DFT results

Sr3HfNb2O9 in P4/mmm was studied in r²SCAN+rVV10, where its density of electronic states g(E) within roughly 0.4 eV on either side of the Fermi level equals 0.171 states/eV per atom.